Q: What does optB88-vdW give for triclinic Ba4Cu2Au [P-1, triclinic] (P-1 order) (remark: doubtful: it includes the strain energy of another functional's geometry)?
A: The formation energy is -0.11 eV per atom.

Q: What does LAK give for tetragonal MoNi2Ag [P4/mmm, tetragonal]?
A: The density of states within about 0.2 eV of the Fermi level is 0.661 states/eV per atom and the mean Fermi velocity is 4.338 10⁵ m/s.

Task: estimate the r2SCAN+D3(BJ) result for orthorhombic TaW3S4Se4 [Imm2, orthorhombic] (-1.6% biaxial strain in the (010) plane).
Answer: lattice constant a 3.221 Å, lattice constant b 25.56 Å, lattice constant c 5.573 Å, density 8.518 g/cm³, mean distance to the nearest neighbour 2.446 Å and shortest distance from S to its first shell of neighbours 2.397 Å

Task: estimate the DFT (PBEsol) result for orthorhombic CaGa2Se2Te2 [Cccm, orthorhombic] (remark: doubtful).
Answer: static dielectric constant 15.5